Relaxed structures from a DFT study of the reaction O-H* + SiH3(NEt2) → O-SiH3* + HNEt2 (first ligand exchange) on α-cristobalite SiO2(101) with 4.9 single silanols per nm²

They can include metastable forms, forms that only their symmetry keeps from distorting, and reference structures, such as a clean host or a free molecule. Many lattices were held, and may come from another functional. Learned potentials proposed many of the starting structures, and made any amorphous part.

A slab (4 C, 29 H, 1 N, 64 O and 33 Si atoms), relaxed in r2SCAN+rVV10 with the first 40 atoms held:
131
Lattice="12.8567 0 0 -2.0524 12.6918 0 0 0 25" pbc="T T F"
H 7.08 2.814 6
H 3.353 5.987 6
H -0.375 9.16 6
H 8.755 12.333 6
H 1.73 0.184 6.474
H 10.859 3.357 6.474
H 7.132 6.53 6.474
H 3.405 9.703 6.474
O 5.86 1.102 7.332
O 2.133 4.275 7.332
O 11.262 7.448 7.332
O 7.535 10.621 7.332
Si 6.589 2.542 7.355
Si 2.862 5.715 7.355
Si -0.866 8.888 7.355
Si 8.264 12.061 7.355
Si 2.254 0.295 7.843
O 9.267 0.518 7.774
Si 11.383 3.467 7.843
O 5.539 3.691 7.774
Si 7.656 6.64 7.843
O 1.812 6.864 7.774
Si 3.929 9.813 7.843
O 10.941 10.037 7.774
O 0 2.816 7.898
O 9.129 5.989 7.898
O 5.402 9.162 7.898
O 1.675 12.335 7.898
Si 5.232 0.017 8.345
O 2.383 1.84 8.29
Si 1.505 3.19 8.345
O 11.512 5.013 8.29
Si 10.634 6.363 8.345
O 7.785 8.186 8.29
Si 6.907 9.536 8.345
O 4.058 11.358 8.29
O 7.806 2.577 8.414
O 4.078 5.75 8.414
O 0.351 8.923 8.414
O 9.481 12.096 8.414
Si 9.107 1.72 8.848
O 10.408 2.677 8.867
Si 5.377 4.893 8.858
O 6.682 5.846 8.868
Si 1.649 8.066 8.852
O 2.955 9.018 8.868
Si 10.782 11.24 8.851
O -0.772 12.195 8.866
O 5.267 0.656 9.824
O 1.536 3.83 9.825
O 10.626 6.989 9.835
O 6.937 10.161 9.829
O 8.919 1.13 10.339
O 5.172 4.337 10.364
O 1.426 7.504 10.351
O 10.598 10.672 10.353
O 0.048 2.176 11.219
O 1.763 11.649 11.209
Si 4.594 0.379 11.258
Si 0.855 3.581 11.26
O 9.184 5.36 11.316
Si 9.979 6.773 11.298
O 5.483 8.491 11.262
Si 6.268 9.91 11.27
O 3.564 1.577 11.595
O -0.151 4.795 11.597
O 8.979 7.993 11.644
O 5.227 11.111 11.572
Si 9.387 1.348 11.872
Si 5.639 4.514 11.908
Si 1.927 7.683 11.88
Si 11.079 10.896 11.884
O 10.859 0.738 12.138
O 7.11 3.89 12.128
O 3.397 7.051 12.061
O -0.311 10.271 12.134
O 9.494 2.911 12.251
O 5.747 6.067 12.346
O 2.063 9.244 12.291
O -1.649 12.465 12.254
O 5.741 0.376 12.398
Si 12.403 1.136 12.363
O 2.007 3.562 12.398
Si 8.649 4.282 12.407
O 11.163 6.783 12.4
Si 4.927 7.456 12.388
O 7.42 9.946 12.4
Si 1.24 10.632 12.365
Si 3.33 2.695 12.745
Si 5.031 12.217 12.741
O 8.333 0.557 12.811
O 4.594 3.698 12.84
Si -0.383 5.907 12.755
O 0.89 6.903 12.846
Si 8.768 9.129 12.791
O 10.024 10.144 12.843
O -0.237 1.831 13.827
O 1.471 11.351 13.816
O 8.794 4.872 13.912
O 5.156 8.098 13.864
H 4.977 9.038 14
O 4.823 11.438 14.143
H 3.282 1.027 14.232
H 0.673 1.801 14.159
O 2.998 1.948 14.157
H -0.434 4.246 14.25
H 9.681 5.124 14.202
O -0.71 5.167 14.167
H 2.371 11.284 14.166
O 8.626 8.493 14.272
H 7.839 7.962 14.435
H 7.655 11.533 14.535
H 6.397 1.674 14.795
H 5.24 11.89 14.97
H 8.884 1.389 15.172
H 10.628 0.147 15.301
H 7.227 3.138 15.325
C 8.12 11.86 15.468
C 6.933 2.132 15.632
H 8.924 11.158 15.703
C 8.177 1.344 16.003
N 5.86 12.605 16.293
H 6.234 2.233 16.467
C 7.112 11.868 16.607
H 6.831 10.836 16.842
H 3.257 12.633 16.813
H 8.672 1.806 16.873
Si 4.556 12.277 17.426
H 7.576 12.29 17.513
H 4.595 10.823 17.694
H 6.777 0.342 18.694

A slab (4 C, 29 H, 1 N, 64 O and 33 Si atoms), relaxed in r2SCAN+rVV10 with the first 40 atoms held:
131
Lattice="12.8567 0 0 -2.0524 12.6918 0 0 0 25" pbc="T T F"
H 7.08 2.814 6
H 3.353 5.987 6
H -0.375 9.16 6
H 8.755 12.333 6
H 1.73 0.184 6.474
H 10.859 3.357 6.474
H 7.132 6.53 6.474
H 3.405 9.703 6.474
O 5.86 1.102 7.332
O 2.133 4.275 7.332
O 11.262 7.448 7.332
O 7.535 10.621 7.332
Si 6.589 2.542 7.355
Si 2.862 5.715 7.355
Si -0.866 8.888 7.355
Si 8.264 12.061 7.355
Si 2.254 0.295 7.843
O 9.267 0.518 7.774
Si 11.383 3.467 7.843
O 5.539 3.691 7.774
Si 7.656 6.64 7.843
O 1.812 6.864 7.774
Si 3.929 9.813 7.843
O 10.941 10.037 7.774
O 0 2.816 7.898
O 9.129 5.989 7.898
O 5.402 9.162 7.898
O 1.675 12.335 7.898
Si 5.232 0.017 8.345
O 2.383 1.84 8.29
Si 1.505 3.19 8.345
O 11.512 5.013 8.29
Si 10.634 6.363 8.345
O 7.785 8.186 8.29
Si 6.907 9.536 8.345
O 4.058 11.358 8.29
O 7.806 2.577 8.414
O 4.078 5.75 8.414
O 0.351 8.923 8.414
O 9.481 12.096 8.414
Si 9.107 1.72 8.85
Si 10.779 11.239 8.847
O 10.408 2.676 8.866
Si 5.376 4.891 8.858
O 6.681 5.845 8.866
Si 1.649 8.068 8.855
O 2.957 9.016 8.866
O -0.773 12.192 8.866
O 5.275 0.644 9.83
O 1.54 3.834 9.822
O 10.63 6.995 9.832
O 6.952 10.155 9.83
O 8.927 1.136 10.349
O 10.558 10.669 10.339
O 5.173 4.328 10.361
O 1.421 7.534 10.363
O 0.084 2.151 11.211
O 1.806 11.626 11.231
Si 4.618 0.363 11.273
Si 0.872 3.569 11.26
O 9.197 5.34 11.284
Si 9.985 6.757 11.291
O 5.498 8.493 11.272
Si 6.297 9.903 11.277
O 3.582 1.556 11.606
O -0.148 4.768 11.604
O 5.274 11.119 11.577
O 8.975 7.964 11.656
Si 9.413 1.354 11.876
Si 5.646 4.502 11.904
Si 1.924 7.692 11.895
Si 11.087 10.867 11.855
O 3.399 7.059 12.04
O -0.302 10.227 12.016
O 10.885 0.743 12.139
O 7.121 3.886 12.118
O -1.635 12.432 12.246
O 9.509 2.914 12.268
O 5.749 6.059 12.329
O 5.779 0.384 12.404
Si 12.439 1.116 12.358
O 2.031 3.558 12.388
Si 8.658 4.285 12.397
O 11.168 6.763 12.392
Si 4.929 7.446 12.38
O 2.055 9.24 12.367
O 7.449 9.94 12.41
Si 1.219 10.627 12.376
Si 5.059 12.218 12.74
O 8.373 0.554 12.835
Si 3.343 2.68 12.75
O 4.61 3.681 12.842
Si -0.379 5.889 12.755
O 0.897 6.88 12.844
Si 8.79 9.108 12.797
O 10.056 10.108 12.836
O -0.189 1.806 13.821
O 1.303 11.41 13.796
O 8.802 4.913 13.885
O 5.153 8.068 13.865
H 4.889 8.984 14.017
H 0.726 1.782 14.145
O 4.888 11.436 14.134
H 3.258 1.011 14.233
O 2.987 1.937 14.157
H 9.692 5.143 14.185
O -0.716 5.16 14.17
H -0.416 4.249 14.277
O 8.655 8.493 14.287
H 7.905 7.91 14.45
H 1.992 11.185 14.459
H 8.825 12.102 14.526
H 8.693 0.331 14.955
H 7.041 10.625 15.407
H 9.109 2.569 15.589
H 3.057 11.139 15.585
C 8.811 11.828 15.585
H 9.479 10.972 15.709
Si 4.449 11.793 15.718
H 7.374 2.362 15.859
N 6.442 12.583 15.854
C 7.403 11.463 16.012
H 6.046 0.473 16.059
H 9.216 12.666 16.157
C 8.355 2.306 16.338
H 4.921 10.919 16.822
C 8.615 0.925 16.906
H 8.388 3.062 17.125
H 7.363 11.146 17.058
H 9.613 0.883 17.355
H 7.894 0.679 17.696

A slab (4 C, 29 H, 1 N, 64 O and 33 Si atoms), relaxed in r2SCAN+rVV10 with the first 40 atoms held:
131
Lattice="12.8567 0 0 -2.0524 12.6918 0 0 0 25" pbc="T T F"
H 7.08 2.814 6
H 3.353 5.987 6
H -0.375 9.16 6
H 8.755 12.333 6
H 1.73 0.184 6.474
H 10.859 3.357 6.474
H 7.132 6.53 6.474
H 3.405 9.703 6.474
O 5.86 1.102 7.332
O 2.133 4.275 7.332
O 11.262 7.448 7.332
O 7.535 10.621 7.332
Si 6.589 2.542 7.355
Si 2.862 5.715 7.355
Si -0.866 8.888 7.355
Si 8.264 12.061 7.355
Si 2.254 0.295 7.843
O 9.267 0.518 7.774
Si 11.383 3.467 7.843
O 5.539 3.691 7.774
Si 7.656 6.64 7.843
O 1.812 6.864 7.774
Si 3.929 9.813 7.843
O 10.941 10.037 7.774
O 0 2.816 7.898
O 9.129 5.989 7.898
O 5.402 9.162 7.898
O 1.675 12.335 7.898
Si 5.232 0.017 8.345
O 2.383 1.84 8.29
Si 1.505 3.19 8.345
O 11.512 5.013 8.29
Si 10.634 6.363 8.345
O 7.785 8.186 8.29
Si 6.907 9.536 8.345
O 4.058 11.358 8.29
O 7.806 2.577 8.414
O 4.078 5.75 8.414
O 0.351 8.923 8.414
O 9.481 12.096 8.414
Si 1.645 8.065 8.848
Si 9.105 1.719 8.857
O 10.409 2.673 8.865
Si 5.377 4.894 8.856
O 6.683 5.845 8.866
O 2.955 9.014 8.869
Si 10.783 11.24 8.853
O -0.772 12.196 8.864
O 5.264 0.654 9.826
O 1.548 3.833 9.821
O 10.656 6.994 9.828
O 6.948 10.143 9.838
O 1.38 7.492 10.334
O 8.906 1.156 10.36
O 5.17 4.345 10.364
O 10.606 10.681 10.357
O 0.07 2.151 11.192
Si 0.859 3.565 11.247
O 9.19 5.331 11.243
O 1.789 11.637 11.225
Si 4.605 0.375 11.267
Si 9.985 6.747 11.27
O 5.483 8.488 11.27
Si 6.292 9.891 11.289
O 3.566 1.567 11.608
O -0.168 4.764 11.575
O 8.981 7.961 11.61
O 5.278 11.115 11.593
Si 9.374 1.355 11.901
Si 5.626 4.536 11.907
Si 1.902 7.659 11.854
Si 11.078 10.895 11.893
O 3.371 7.011 11.975
O 10.856 0.763 12.133
O 7.103 3.932 12.14
O -0.307 10.285 12.144
O 9.472 2.92 12.299
O 2.042 9.213 12.277
O -1.665 12.462 12.283
O 5.762 0.396 12.398
Si 12.402 1.143 12.357
O 2.007 3.564 12.389
Si 8.649 4.307 12.383
O 5.715 6.084 12.365
O 11.147 6.739 12.397
Si 4.873 7.473 12.38
O 7.439 9.901 12.428
Si 1.25 10.618 12.375
Si 3.327 2.695 12.744
Si -0.393 5.868 12.74
O 8.339 0.546 12.847
O 4.588 3.706 12.839
O 0.877 6.868 12.831
Si 8.791 9.074 12.782
O 10.02 10.123 12.831
Si 5.032 12.218 12.751
O -0.233 1.889 13.797
O 8.836 5.013 13.844
O 4.953 8.232 13.802
O 1.503 11.317 13.829
O -0.697 5.105 14.148
H 2.418 11.284 14.148
H 0.665 1.83 14.155
O 2.984 1.976 14.167
H -0.506 4.156 14.169
H 9.743 5.049 14.181
H 8.502 7.412 14.234
O 8.688 8.358 14.228
H 5.001 10.547 14.235
O 4.69 11.461 14.153
H 3.304 1.073 14.288
H 3.317 5.622 14.363
H 4.685 7.705 14.629
H 5.516 5.326 15.011
H 2.287 6.818 15.136
C 3.034 6.045 15.337
H 1.513 4.58 15.741
H 6.837 7.389 15.743
N 4.232 6.709 15.9
C 5.39 5.795 15.995
C 2.426 4.956 16.21
H 3.104 4.111 16.343
H 7.515 5.844 16.292
C 6.664 6.522 16.385
H 5.19 4.985 16.71
H 2.589 8.357 17.037
H 2.155 5.345 17.196
Si 3.943 7.797 17.244
H 4.947 8.884 17.228
H 6.635 6.873 17.421
H 4.009 7.119 18.565

A slab (4 C, 29 H, 1 N, 64 O and 33 Si atoms), relaxed in r2SCAN+rVV10 with the first 40 atoms held:
131
Lattice="12.8567 0 0 -2.0524 12.6918 0 0 0 25" pbc="T T F"
H 7.08 2.814 6
H 3.353 5.987 6
H -0.375 9.16 6
H 8.755 12.333 6
H 1.73 0.184 6.474
H 10.859 3.357 6.474
H 7.132 6.53 6.474
H 3.405 9.703 6.474
O 5.86 1.102 7.332
O 2.133 4.275 7.332
O 11.262 7.448 7.332
O 7.535 10.621 7.332
Si 6.589 2.542 7.355
Si 2.862 5.715 7.355
Si -0.866 8.888 7.355
Si 8.264 12.061 7.355
Si 2.254 0.295 7.843
O 9.267 0.518 7.774
Si 11.383 3.467 7.843
O 5.539 3.691 7.774
Si 7.656 6.64 7.843
O 1.812 6.864 7.774
Si 3.929 9.813 7.843
O 10.941 10.037 7.774
O 0 2.816 7.898
O 9.129 5.989 7.898
O 5.402 9.162 7.898
O 1.675 12.335 7.898
Si 5.232 0.017 8.345
O 2.383 1.84 8.29
Si 1.505 3.19 8.345
O 11.512 5.013 8.29
Si 10.634 6.363 8.345
O 7.785 8.186 8.29
Si 6.907 9.536 8.345
O 4.058 11.358 8.29
O 7.806 2.577 8.414
O 4.078 5.75 8.414
O 0.351 8.923 8.414
O 9.481 12.096 8.414
Si 9.108 1.722 8.848
O 10.409 2.678 8.863
Si 5.378 4.891 8.853
O 6.679 5.849 8.865
Si 1.65 8.065 8.853
O 2.954 9.019 8.867
Si 10.781 11.238 8.854
O -0.774 12.195 8.866
O 5.252 0.654 9.826
O 1.527 3.836 9.822
O 10.667 7.015 9.818
O 6.892 10.163 9.835
O 8.935 1.149 10.347
O 5.19 4.298 10.344
O 1.441 7.485 10.347
O 10.59 10.671 10.357
O 0.069 2.175 11.239
O 9.152 5.389 11.212
Si 9.971 6.785 11.247
O 1.728 11.686 11.238
Si 4.574 0.409 11.265
Si 0.851 3.595 11.26
O 5.436 8.556 11.326
Si 6.234 9.965 11.297
O 3.552 1.623 11.581
O -0.172 4.8 11.586
O 8.972 8.01 11.565
O 5.252 11.202 11.632
Si 9.399 1.41 11.875
Si 5.654 4.527 11.88
Si 1.916 7.688 11.883
Si 11.061 10.883 11.894
O 7.129 3.924 12.147
O 3.378 7.055 12.116
O -0.327 10.271 12.148
O 10.858 0.782 12.17
O 9.538 2.983 12.211
O 5.768 6.098 12.225
O 2.043 9.255 12.255
O -1.682 12.45 12.273
O 5.714 0.426 12.407
Si 12.412 1.145 12.386
O 2.009 3.615 12.391
Si 8.671 4.337 12.356
O 11.119 6.78 12.388
Si 4.913 7.459 12.407
O 7.423 9.976 12.399
Si 1.225 10.64 12.377
Si 3.33 2.742 12.733
Si -0.414 5.917 12.737
Si 8.739 9.103 12.738
O 8.323 0.678 12.826
O 4.602 3.738 12.827
O 0.852 6.917 12.833
O 10.004 10.11 12.847
Si 5.026 12.324 12.79
O -0.199 1.829 13.849
O 8.912 5.023 13.819
O 1.462 11.318 13.842
O 5.052 8.031 13.916
O 2.973 2.013 14.148
H 9.828 4.994 14.137
O -0.776 5.182 14.148
O 8.432 8.347 14.149
H 0.719 1.803 14.161
H 8.686 7.417 14.219
H 5.938 8.256 14.226
H 2.35 11.221 14.214
O 4.827 11.676 14.246
H 3.373 1.15 14.31
H -0.404 4.304 14.297
H 8.192 12.18 14.373
H 5.581 11.862 14.904
H 9.693 1.868 15.083
H 7.846 10.607 15.06
C 8.053 11.648 15.318
H 10.163 11.323 15.584
H 7.441 1.704 16.016
N 6.842 12.207 15.958
Si 8.85 1.261 16.135
H 5.363 9.892 16.109
C 9.322 11.73 16.152
H 11.614 0.074 16.41
H 6.992 9.451 16.657
C 6.091 10.013 16.915
H 9.239 11.156 17.079
C 6.393 11.482 17.168
H 9.356 1.68 17.47
H 5.481 11.982 17.519
H 5.674 9.566 17.821
H 7.131 11.579 17.978

A slab (4 C, 29 H, 1 N, 64 O and 33 Si atoms), relaxed in r2SCAN+rVV10 with the first 40 atoms held:
131
Lattice="12.8567 0 0 -2.0524 12.6918 0 0 0 25" pbc="T T F"
H 7.08 2.814 6
H 3.353 5.987 6
H -0.375 9.16 6
H 8.755 12.333 6
H 1.73 0.184 6.474
H 10.859 3.357 6.474
H 7.132 6.53 6.474
H 3.405 9.703 6.474
O 5.86 1.102 7.332
O 2.133 4.275 7.332
O 11.262 7.448 7.332
O 7.535 10.621 7.332
Si 6.589 2.542 7.355
Si 2.862 5.715 7.355
Si -0.866 8.888 7.355
Si 8.264 12.061 7.355
Si 2.254 0.295 7.843
O 9.267 0.518 7.774
Si 11.383 3.467 7.843
O 5.539 3.691 7.774
Si 7.656 6.64 7.843
O 1.812 6.864 7.774
Si 3.929 9.813 7.843
O 10.941 10.037 7.774
O 0 2.816 7.898
O 9.129 5.989 7.898
O 5.402 9.162 7.898
O 1.675 12.335 7.898
Si 5.232 0.017 8.345
O 2.383 1.84 8.29
Si 1.505 3.19 8.345
O 11.512 5.013 8.29
Si 10.634 6.363 8.345
O 7.785 8.186 8.29
Si 6.907 9.536 8.345
O 4.058 11.358 8.29
O 7.806 2.577 8.414
O 4.078 5.75 8.414
O 0.351 8.923 8.414
O 9.481 12.096 8.414
Si 9.108 1.721 8.846
O 10.408 2.679 8.864
Si 5.378 4.891 8.853
O 6.679 5.849 8.864
Si 1.65 8.064 8.854
O 2.954 9.019 8.867
Si 10.781 11.239 8.854
O -0.774 12.195 8.866
O 5.255 0.655 9.825
O 1.53 3.839 9.82
O 10.663 7.015 9.819
O 6.891 10.165 9.835
O 8.939 1.14 10.342
O 5.193 4.297 10.345
O 1.439 7.488 10.348
O 10.59 10.673 10.357
O 0.065 2.183 11.232
O 9.143 5.402 11.224
O 1.734 11.685 11.237
Si 4.578 0.409 11.264
Si 0.852 3.6 11.257
Si 9.971 6.794 11.252
O 5.445 8.556 11.329
Si 6.236 9.969 11.298
O 3.553 1.621 11.581
O -0.171 4.806 11.583
O 8.98 8.025 11.574
O 5.249 11.201 11.636
Si 9.403 1.41 11.868
Si 5.656 4.526 11.882
Si 1.918 7.689 11.884
Si 11.065 10.892 11.891
O 3.38 7.056 12.109
O -0.326 10.275 12.146
O 10.861 0.784 12.172
O 9.542 2.986 12.186
O 7.13 3.923 12.153
O 5.768 6.096 12.226
O 2.043 9.255 12.26
O -1.672 12.46 12.264
O 5.717 0.43 12.407
Si 12.416 1.151 12.382
O 2.009 3.615 12.389
Si 8.673 4.336 12.357
O 11.122 6.784 12.391
Si 4.914 7.459 12.407
O 7.426 9.992 12.399
Si 1.227 10.641 12.376
Si 3.33 2.742 12.732
Si -0.412 5.919 12.737
Si 8.743 9.121 12.743
O 8.325 0.683 12.822
O 4.602 3.736 12.828
O 0.856 6.916 12.836
Si 5.029 12.327 12.791
O 10.007 10.129 12.851
O -0.188 1.836 13.843
O 8.925 4.996 13.83
O 1.461 11.323 13.841
O 5.045 8.029 13.916
H 0.732 1.812 14.15
O 2.971 2.01 14.146
H 9.846 4.98 14.132
O -0.774 5.178 14.144
H 5.924 8.276 14.224
O 8.43 8.379 14.158
H 2.346 11.216 14.216
O 4.844 11.68 14.25
H 3.358 1.139 14.296
H -0.403 4.299 14.29
H 8.711 7.461 14.254
H 8.077 12.105 14.365
H 9.909 1.894 14.935
H 5.547 11.964 14.928
H 7.661 10.664 15.281
C 7.939 11.72 15.38
H 7.565 2.041 15.564
H 10.037 11.317 15.621
Si 8.891 1.492 15.929
N 6.779 12.424 15.972
C 9.242 11.841 16.157
H 11.596 0.197 16.26
H 4.215 12.135 16.88
H 6.288 10.731 17.084
H 9.166 11.402 17.155
C 6.328 11.817 17.239
H 9.273 2.031 17.264
C 4.959 12.323 17.658
H 7.021 0.706 17.867
H 7.053 12 18.046
H 4.639 11.819 18.572

A slab (4 C, 29 H, 1 N, 64 O and 33 Si atoms), relaxed in r2SCAN+rVV10 with the first 40 atoms held:
131
Lattice="12.8567 0 0 -2.0524 12.6918 0 0 0 25" pbc="T T F"
H 7.08 2.814 6
H 3.353 5.987 6
H -0.375 9.16 6
H 8.755 12.333 6
H 1.73 0.184 6.474
H 10.859 3.357 6.474
H 7.132 6.53 6.474
H 3.405 9.703 6.474
O 5.86 1.102 7.332
O 2.133 4.275 7.332
O 11.262 7.448 7.332
O 7.535 10.621 7.332
Si 6.589 2.542 7.355
Si 2.862 5.715 7.355
Si -0.866 8.888 7.355
Si 8.264 12.061 7.355
Si 2.254 0.294 7.843
O 9.266 0.518 7.774
Si 11.383 3.467 7.843
O 5.539 3.691 7.774
Si 7.656 6.64 7.843
O 1.812 6.864 7.774
Si 3.929 9.813 7.843
O 10.942 10.037 7.774
O 0 2.816 7.898
O 9.129 5.989 7.898
O 5.402 9.162 7.898
O 1.675 12.335 7.898
Si 5.232 0.017 8.345
O 2.383 1.84 8.29
Si 1.505 3.19 8.345
O 11.512 5.013 8.29
Si 10.634 6.363 8.345
O 7.785 8.186 8.29
Si 6.907 9.536 8.345
O 4.058 11.358 8.29
O 7.806 2.577 8.414
O 4.078 5.75 8.414
O 0.351 8.923 8.414
O 9.48 12.096 8.414
Si 1.646 8.065 8.849
Si 9.105 1.719 8.856
O 10.409 2.674 8.866
Si 5.377 4.894 8.854
O 6.682 5.846 8.867
O 2.955 9.015 8.869
Si 10.783 11.24 8.853
O -0.773 12.197 8.865
O 5.264 0.657 9.825
O 1.543 3.835 9.821
O 10.649 6.997 9.828
O 6.941 10.143 9.839
O 1.391 7.492 10.336
O 8.911 1.155 10.36
O 5.175 4.331 10.357
O 10.608 10.677 10.356
O 0.065 2.161 11.201
O 1.79 11.645 11.227
Si 4.604 0.383 11.266
Si 0.857 3.574 11.25
O 9.193 5.338 11.255
Si 9.984 6.756 11.275
O 5.469 8.502 11.284
Si 6.287 9.9 11.293
O 3.564 1.573 11.608
O -0.163 4.777 11.583
O 8.977 7.968 11.618
O 5.279 11.128 11.599
Si 9.383 1.358 11.899
Si 5.638 4.527 11.896
Si 1.911 7.664 11.857
Si 11.084 10.896 11.89
O 3.377 7.01 11.993
O 10.861 0.757 12.136
O 7.112 3.917 12.135
O -0.301 10.284 12.143
O 9.488 2.923 12.291
O 5.735 6.078 12.333
O 2.056 9.221 12.269
O -1.656 12.464 12.27
O 5.761 0.41 12.397
Si 12.407 1.142 12.36
O 2.01 3.572 12.389
Si 8.655 4.302 12.386
O 11.151 6.756 12.395
Si 4.886 7.461 12.384
O 7.438 9.912 12.428
Si 1.256 10.619 12.374
Si 3.33 2.706 12.742
Si -0.391 5.886 12.745
O 8.342 0.56 12.849
O 4.597 3.707 12.834
O 0.881 6.883 12.835
Si 8.791 9.088 12.785
O 10.025 10.131 12.832
Si 5.033 12.236 12.753
O -0.224 1.87 13.807
O 4.993 8.18 13.823
O 1.506 11.313 13.83
O 8.829 4.993 13.856
H 2.422 11.277 14.149
H 0.678 1.816 14.156
O 2.992 1.992 14.171
H -0.465 4.2 14.212
O -0.709 5.134 14.155
H 9.738 5.064 14.181
O 8.694 8.39 14.241
O 4.686 11.492 14.161
H 3.327 1.096 14.3
H 8.402 7.472 14.265
H 5.034 10.598 14.28
H 2.954 5.947 14.39
H 4.95 7.602 14.657
H 5.318 5.008 14.907
H 3.187 4.531 15.429
C 2.83 5.563 15.406
H 6.755 5.832 15.469
H 1.759 5.551 15.623
C 5.76 5.497 15.78
N 4.962 6.703 16.089
C 3.543 6.436 16.424
H 3.045 7.411 16.481
H 6.516 3.66 16.602
H 7.131 8.018 16.7
C 5.885 4.495 16.917
H 4.985 9.169 16.925
Si 5.72 7.897 17.123
H 4.913 4.085 17.204
H 3.457 5.981 17.422
H 6.34 4.944 17.804
H 5.652 7.545 18.567

A slab (18 H, 64 O and 33 Si atoms), relaxed in r2SCAN+rVV10 with the first 40 atoms held:
115
Lattice="12.8567 0 0 -2.0524 12.6918 0 0 0 25" pbc="T T F"
H 7.08 2.814 6
H 3.353 5.987 6
H -0.375 9.16 6
H 8.755 12.333 6
H 1.73 0.184 6.474
H 10.859 3.357 6.474
H 7.132 6.53 6.474
H 3.405 9.703 6.474
O 5.86 1.102 7.332
O 2.133 4.275 7.332
O 11.262 7.448 7.332
O 7.535 10.621 7.332
Si 6.589 2.542 7.355
Si 2.862 5.715 7.355
Si -0.866 8.888 7.355
Si 8.264 12.061 7.355
Si 2.254 0.295 7.843
O 9.267 0.518 7.774
Si 11.383 3.467 7.843
O 5.539 3.691 7.774
Si 7.656 6.64 7.843
O 1.812 6.864 7.774
Si 3.929 9.813 7.843
O 10.941 10.037 7.774
O 0 2.816 7.898
O 9.129 5.989 7.898
O 5.402 9.162 7.898
O 1.675 12.335 7.898
Si 5.232 0.017 8.345
O 2.383 1.84 8.29
Si 1.505 3.19 8.345
O 11.512 5.013 8.29
Si 10.634 6.363 8.345
O 7.785 8.186 8.29
Si 6.907 9.536 8.345
O 4.058 11.358 8.29
O 7.806 2.577 8.414
O 4.078 5.75 8.414
O 0.351 8.923 8.414
O 9.481 12.096 8.414
Si 10.776 11.238 8.849
Si 9.107 1.72 8.853
O 10.409 2.676 8.865
Si 5.38 4.894 8.852
O 6.682 5.849 8.865
Si 1.65 8.065 8.854
O 2.953 9.021 8.867
O -0.773 12.188 8.868
O 5.242 0.627 9.844
O 1.533 3.825 9.826
O 10.668 7.01 9.82
O 6.934 10.18 9.821
O 10.529 10.663 10.337
O 8.924 1.149 10.353
O 5.194 4.329 10.356
O 1.456 7.492 10.354
O 0.113 2.118 11.232
O 9.221 5.32 11.209
O 5.462 8.513 11.214
Si 4.602 0.391 11.307
Si 0.867 3.552 11.265
Si 9.994 6.743 11.255
Si 6.258 9.926 11.258
O 1.737 11.679 11.298
O -0.171 4.744 11.604
O 8.961 7.935 11.593
O 5.246 11.134 11.598
O 3.603 1.615 11.655
Si 9.406 1.355 11.887
Si 5.68 4.548 11.886
Si 1.926 7.68 11.893
Si 11.037 10.83 11.863
O -0.352 10.178 12.008
O 10.879 0.739 12.125
O 7.15 3.933 12.131
O 3.406 7.086 12.128
O 9.527 2.919 12.273
O 5.794 6.113 12.27
O 2.024 9.24 12.307
O -1.669 12.385 12.279
O 5.764 0.393 12.433
Si 12.431 1.089 12.373
O 2.025 3.587 12.395
Si 8.7 4.301 12.365
O 11.153 6.757 12.384
Si 4.948 7.485 12.365
O 7.416 9.925 12.388
Si 1.162 10.604 12.366
Si -0.393 5.878 12.742
Si 8.73 9.053 12.746
O 8.352 0.579 12.83
Si 3.365 2.766 12.772
O 4.632 3.768 12.839
O 0.886 6.865 12.829
O 10.005 10.045 12.832
Si 5.055 12.239 12.774
O -0.198 1.784 13.832
O 8.929 5.016 13.815
O 5.155 8.2 13.818
O 1.257 11.265 13.828
H 0.702 1.729 14.184
O 3.017 2.124 14.226
H 9.833 4.966 14.16
O -0.754 5.163 14.162
H 6.058 8.174 14.169
O 8.384 8.318 14.157
H 4.917 10.551 14.235
O 4.868 11.515 14.21
H -0.384 4.287 14.322
H 8.707 7.416 14.276
H 3.669 1.559 14.656
Si 1.709 11.304 15.396
H 2.67 10.225 15.705
H 2.327 12.628 15.662
H 0.503 11.171 16.242
